First-principles data

According to PBEsol, Cu3InSe6 in Cmmm has a theoretical E_gap of 0.0 eV.
According to rev-vdW-DF2, VMo2Se4Te2 in P3m1 has a formation energy per atom of -0.5 eV/atom.
According to EAM (force field), CuNiAl12 in R-3 has an average volume per atom of 16 Å^3/atom.
At the PBEsol level, In2Al5As4P3 in R3m shows an average volume per atom of 23 Å^3/atom.
According to HSE06, ScZrTaO6 in P42nm (at 20 GPa) has a theoretical E_gap of 4.9 eV.
At the r2SCAN level, LuRu2BP in Cmcm (remark: without LO-TO splitting) shows a highest Γ-point phonon frequency of 881 cm^-1.
According to PET-MAD-S 1.6 (machine-learned potential), Sc2Ti2O7 in Fd-3m (at 8 GPa) has an average volume per atom of 10 Å^3/atom.
According to r2SCAN+D3(BJ), ZrTiSe2Te2 in P3m1 has a cell length a of 3.774 Å, a lattice parameter c of 12.87 Å, a ρ of 5.775 g/cm³, a nearest-neighbor distance averaged over all atoms of 2.689 Å, a shortest bond length from Ti to its first coordination sphere of 2.556 Å and a distance from Ti to its farthest first-shell neighbor of 2.808 Å.
At the HSE06 level, TaW5Mo in Fmm2 (-1.5% biaxial strain in the (001) plane) shows a near-Fermi-level density of states (DOS, window half-width ≈ 0.2 eV) of 0.328 states/eV per atom, an elastic strain energy of 11.67 meV atom⁻¹ and a mean in-plane normal stress in the tension-positive convention of -8.015 GPa.
At the LDA level, PbH3Br in Cmc21 shows an isotropic shear modulus μ (Hill approximation) of 4.68 GPa, an E_Hill of 12.91 GPa and a VRH Poisson's ratio of 0.379.
According to r2SCAN, Nb2As2P in Cm (on the lattice of Mo2As2P) has a nearest-neighbor distance averaged over all atoms of 2.385 Å and a mean distance between the niobium site and the 6 closest atoms of 2.519 Å.
At the HSE06 level, Sr2CoGe in R3m (remark: doubtful) shows a mean Fermi speed of 3.770 10⁵ m/s.